{"compound": "Ti(0001) with 0.8×10¹⁴ Br/cm² on its terrace", "system": "etch step *TiBr2 + *Br → TiBr3(g) (the Ti is an adatom, and takes Br from the terrace), periodic surface cell, 1.19 nm² in area", "method": "r2SCAN+rVV10", "remark": "other bonds change too; r2SCAN+rVV10's magnetism here may be an artefact; the open-shell product is less sure", "zero-point contribution to ΔE_rxn to the separated products [eV]": -0.03}
{"compound": "bixbyite In2O3(111) with a bridging hydroxyl coverage of 3.4 OH/nm²", "system": "reaction OH* + CF3COOH → O2CCF3* + H2O (surface group's replacement), slab model with a 1.78 nm² lateral cell", "method": "r2SCAN+rVV10", "remark": "the product isn't quite the equation's", "zero-point vibrational energy (ZPVE) correction to the reaction energy between separated reactants and separated products [eV]": -0.08}
{"compound": "clean (100) surface of TiN", "system": "etch step Cl2(g) → 2 Cl (each on 1 Ti) (Cl2 breaking its Cl-Cl bond), periodic surface cell, 1.16 nm² in area", "method": "r2SCAN+rVV10", "zero-point contribution to the reaction energy, referenced to the separated reactants and taken to the product [eV]": 0.02}
{"compound": "amorphous InGaZnO4 with 6.9 OH/nm²", "system": "reaction O-H* + O-SiCl3* → (O)2SiCl2* + HCl (later ligand exchange; following O-H* + SiCl4 → O-SiCl3* + HCl; the grafted Si is bonded to one O of the surface), slab model with a 1.16 nm² lateral cell", "method": "r2SCAN+rVV10", "remark": "may be largely strain; one patch of a glass that a learned potential made", "ZPE(separated products) − ZPE(initial state) [eV]": -0.11}
{"compound": "otherwise clean silicon (001)-(2×1) surface", "system": "reaction SiH3* → SiH2* + H* (decomposition of an adsorbed fragment; the group's H moves to a surface Si atom that is bonded to its site, and its Si atom bonds to a surface Si atom that is bonded to its site) at neighbouring atoms of two dimers in one row (Si-SiH3 and Si-H), slab model with a 2.36 nm² lateral cell", "method": "r2SCAN+rVV10", "remark": "a state with two lone dangling bonds may have a lower, spin-polarized form", "ZPE contribution to the reaction energy ΔE [eV]": 0.00}
{"compound": "NH2/NH-terminated β-Si3N4(0001) (6.0 NH2 nm⁻², 6.0 NH nm⁻²)", "system": "reaction N-H* + B2H6 → N-B2H5* + H2 (first ligand exchange), slab model with a 1.50 nm² lateral cell", "method": "r2SCAN+rVV10", "remark": "other bonds change too", "zero-point vibrational energy (ZPVE) correction to the reaction energy between separated reactants and separated products [eV]": -0.18}
{"compound": "4H-SiC(000-1) with single-bilayer steps and hydrogen passivation everywhere but the reaction site", "system": "reaction SiH2(g) → SiH2* (addition to dangling bonds; one Si atom bonds to the bare site) at a bare Si atom at a step's edge, H* on an Si next to the site, 2.62 nm² cell", "method": "r2SCAN+rVV10", "remark": "a structure isn't fully relaxed", "ΔE_ZPE of the product state, referenced to the separated reactants [eV]": 0.12}
{"compound": "amorphous-phase Al2O3", "system": "reaction Al-O + H2 → Al-H + H-O of one molecule with one Al-O bond, one bond chosen for a low-lying TS, d(Al–O) = 1.72 Å, ∠Al–O–Al = 127° and 148° from this bond, 4 O on the attacked Al, 3 Al on the leaving O", "method": "r2SCAN+rVV10", "remark": "a learned potential made the glass; other bonds change too; the attacked bond doesn't fully break; includes a lasting rearrangement of the glass", "ΔZPE of reaction (vs. free molecule + bare glass) [eV]": 0.27}
{"compound": "Nb(110) with 0.8×10¹⁴ Br/cm² on its terrace", "system": "etch step *NbBr4 + *Br → NbBr5(g) (the Nb is an adatom, and takes Br from the terrace), periodic surface cell, 1.23 nm² in area", "method": "r2SCAN+rVV10", "zero-point contribution to ΔE_rxn to the separated products [eV]": -0.02}
{"compound": "otherwise H-covered Si(001)-2×1 with rebonded SB steps", "system": "reaction BH3(g) → BH2* + H* (dissociative adsorption; BH2 goes to the Ge atom and H to the Si atom) at two neighbouring rebonded atoms at a step's foot (bare Si and bare Ge), 4.73 nm² cell", "method": "r2SCAN+rVV10", "ΔE_ZPE of the product state, referenced to the separated reactants [eV]": 0.08}
{"compound": "amorphous-phase Al2SiO5", "system": "reaction Al-O + HF → Al-F + H-O of one molecule with one Al-O bond, at one 1.72 Å bond selected for a low transition-state energy, attacked Al coordinated by 4 O, leaving O by 1 Si and 1 Al, Al–O–Si angle 121°", "method": "r2SCAN+rVV10", "remark": "a learned potential made the glass; other bonds change too; the attacked bond doesn't fully break", "ΔZPE of reaction (vs. free molecule + bare glass) [eV]": 0.08}
{"compound": "uncovered Ir(111) surface", "system": "reaction CoCp(CO)2 → Co(C5H5)(CO)* + CO* (dissociative adsorption), slab model with a 1.02 nm² lateral cell", "method": "r2SCAN+rVV10", "remark": "other bonds change too", "ΔE_ZPE of the product state, referenced to the separated reactants [eV]": 0.00}
{"compound": "Ru(0001) with 4.0 O per nm² on its terrace", "system": "etch step *RuO + *O → RuO2(g) (the Ru is an adatom, and takes O from the terrace), 1.01 nm² cell", "method": "r2SCAN+rVV10", "remark": "a structure isn't fully relaxed; its electronic state is in doubt; the open-shell product is less sure", "zero-point contribution to ΔE_rxn to the separated products [eV]": -0.05}
{"compound": "germanium (100) surface in the 2×1 reconstruction with one hydrogen atom at each end of every dimer", "system": "etch step (*Ge)GeF3 + HF(g) + HF(g) → *GeH + GeF4(g) + HF(g) (HF breaking the last Ge-Ge back bond, with a second HF as the proton's relay; once the site has reacted with 2 HF), simulation box with 1.28 nm² in-plane area", "method": "r2SCAN+rVV10", "remark": "may include the relief of strain in an etched pit; other bonds change too", "zero-point contribution to ΔE_rxn from separated reactants to separated products [eV]": -0.04}
{"compound": "otherwise clean GaAs(001)-c(4×4)β", "system": "reaction C2H5* → H* + C2H4(g) (β-hydride elimination; the group's β H atom goes to a surface As atom that is bonded to its site) at the two atoms of one dimer (As-C2H5 and bare As), the dimer is the middle one of its block, 1.28 nm² cell", "method": "r2SCAN+rVV10", "remark": "other bonds change too", "ZPE(separated products) − ZPE(initial state) [eV]": -0.20}
{"compound": "α-cristobalite SiO2(101) with 4.9 single silanols per nm²", "system": "reaction O-WF5* + NH3 → O-WF4(NH2)* + HF (co-reactant's ligand exchange; following O-H* + WF6 → O-WF5* + HF; the grafted W is bonded to one O of the surface), 1.63 nm² cell", "method": "r2SCAN+rVV10", "remark": "other bonds change too", "zero-point vibrational energy (ZPVE) correction to the reaction energy between separated reactants and separated products [eV]": -0.02}
{"compound": "amorphous-phase HfSiO4", "system": "reaction Hf-O + H2 → Hf-H + H-O of one molecule with one Hf-O bond, one bond chosen for a low-lying TS, d(Hf–O) = 2.1 Å, ∠Hf–O–Hf = 97° and 108° from this bond, 5 O on the attacked Hf, 3 Hf on the leaving O", "method": "r2SCAN+rVV10", "remark": "a learned potential made the glass; the attacked bond doesn't fully break", "ΔZPE of reaction (vs. free molecule + bare glass) [eV]": 0.21}
{"compound": "bare MgO(100) slab", "system": "etch step SF4(g) → F (on 1 Mg) + SF3 (on 2 Mg and 1 O) (SF4 breaking its S-F bond), simulation box with 1.41 nm² in-plane area", "method": "r2SCAN+rVV10", "vibrational zero-point correction to the product energy with respect to the infinitely separated reactants [eV]": 0.02}
{"compound": "amorphous-phase Si4O5N2", "system": "reaction Si-O + H2O → Si-OH + H-O of one molecule with one Si-O bond, attack on Si bonded to 3 O and 1 N, cleaving one typical 1.61 Å bond to O that bridges 2 Si at 149°", "method": "r2SCAN+rVV10", "remark": "a learned potential made the glass; other bonds change too", "ΔZPE of reaction (vs. free molecule + bare glass) [eV]": 0.15}
{"compound": "bare platinum (111) facet", "system": "etch step HBr(g) → Br (on 3 Pt) + H (on 1 Pt) (HBr breaking its H-Br bond), periodic surface cell, 1.07 nm² in area", "method": "r2SCAN+rVV10", "remark": "its electronic state is in doubt", "zero-point contribution to the reaction energy, referenced to the separated reactants and taken to the product [eV]": 0.05}
{"compound": "bare rutile SnO2(110)", "system": "etch step HF(g) → F (on 1 Sn) + H (on 1 O) (HF splitting its H-F bond, starting over Sn and O), 1.29 nm² cell", "method": "r2SCAN+rVV10", "remark": "sensitive to the slab's thickness", "zero-point contribution to the reaction energy, referenced to the separated reactants and taken to the product [eV]": 0.12}
{"compound": "bare GaSb(110) surface", "system": "reaction Te (adatom) + Sb (top layer) → Te (top layer) + Sb (adatom) (an adatom's exchange into the top layer), slab model with a 1.58 nm² lateral cell", "method": "r2SCAN+rVV10", "ZPE contribution to the reaction energy ΔE [eV]": 0.00}
{"compound": "clean germanium (001) surface with a 2×1 reconstruction", "system": "reaction 2 Bi (top layer) → Bi2(g) + a dimer vacancy (desorption of a group V dimer) at the two atoms of one dimer (bare Bi and bare Bi), slab model with a 2.56 nm² lateral cell", "method": "r2SCAN+rVV10", "ZPE(separated products) − ZPE(initial state) [eV]": -0.07}
{"compound": "GaF3(01-12) at its fivefold site", "system": "ligand transfer F* + SiHCl(CH3)2 → Cl* + SiHF(CH3)2, which hands Cl to a top Ga atom (originally bonded to 5 F), 2.01 nm² cell", "method": "r2SCAN+rVV10", "remark": "the ligand ends on another atom", "zero-point vibrational energy correction to the overall reaction energy, separated reactants to separated products [eV]": 0.00}
{"compound": "otherwise clean Si(001)-2×1 with one Ga atom substituted at the nearest equivalent top-layer site that is not bonded to the site", "system": "reaction Cl* + H* → HCl(g) (recombinative desorption) at the two atoms of one dimer (Si-Cl and Si-H), slab model with a 2.36 nm² lateral cell", "method": "r2SCAN+rVV10", "ZPE(separated products) − ZPE(initial state) [eV]": -0.08}
{"compound": "Re(0001) with 3.8×10¹⁴ Cl/cm² on its terrace", "system": "etch step *ReCl4 + *Cl → ReCl5(g) (the Re is an adatom, and takes Cl from the terrace), periodic surface cell, 1.05 nm² in area", "method": "r2SCAN+rVV10", "remark": "the open-shell product is less sure", "zero-point contribution to ΔE_rxn to the separated products [eV]": -0.01}
{"compound": "clean In0.5Ga0.5As(001)-c(4×4)β", "system": "reaction 2 As (top layer) → As2(g) + a dimer vacancy (desorption of a group V dimer) at the two atoms of one dimer (bare As and bare As), the dimer is the middle one of its block, 1.38 nm² cell", "method": "r2SCAN+rVV10", "remark": "for the first to leave a perfect terrace; one random arrangement of the alloy", "ZPE(separated products) − ZPE(initial state) [eV]": -0.04}
{"compound": "clean (110) surface of RuAl", "system": "etch step HCl(g) → Cl (on 2 Ru) + H (on 2 Ru) (HCl breaking its H-Cl bond), periodic surface cell, 1.00 nm² in area", "method": "r2SCAN+rVV10", "remark": "a state may be no true minimum; r2SCAN+rVV10's magnetism here may be an artefact", "zero-point contribution to the reaction energy, referenced to the separated reactants and taken to the product [eV]": -0.01}
{"compound": "clean Si(001)-2×1, strained by +3.0% in its plane, with its top layer of Bi", "system": "reaction 2 Bi (top layer) → Bi2(g) + a dimer vacancy (desorption of a group V dimer) at the two atoms of one dimer (bare Bi and bare Bi), slab model with a 2.51 nm² lateral cell", "method": "r2SCAN+rVV10", "remark": "for the first to leave a perfect terrace", "ZPE(separated products) − ZPE(initial state) [eV]": -0.06}
{"compound": "hydrogenated amorphous silicon nitride (SiN:H) with 20% H (modelled as Si44N62H26)", "system": "reaction Si-H + NH3 → Si-NH2 + H2 of one molecule with one Si-H bond, at one 1.49 Å bond picked for a low product, with the attacked Si bonded to 1 H and 3 N, and the leaving H to 1 Si", "method": "r2SCAN+rVV10", "remark": "the glass is a bond-switching model; other bonds change too", "vibrational zero-point term in the reaction energy (starting from the free molecule and the gas-free glass, ending with the by-product as free gas) [eV]": -0.13}
{"compound": "otherwise clean (001) surface of Si0.25Ge0.75, 2×1 reconstructed", "system": "reaction Cl* + H* → HCl(g) (recombinative desorption) at neighbouring atoms of two dimers in one row (Si-Cl and Si-H), slab model with a 2.51 nm² lateral cell", "method": "r2SCAN+rVV10", "remark": "one random arrangement of the alloy", "ZPE(separated products) − ZPE(initial state) [eV]": -0.08}
{"compound": "otherwise hydrogen-terminated silicon (001)-(2×1) with one arsenic atom just below the adsorption site", "system": "reaction Cl* + H* → HCl(g) (recombinative desorption) at the two atoms of one dimer (Si-Cl and Si-H), slab model with a 2.36 nm² lateral cell", "method": "r2SCAN+rVV10", "remark": "its electronic state is in doubt", "ZPE(separated products) − ZPE(initial state) [eV]": -0.08}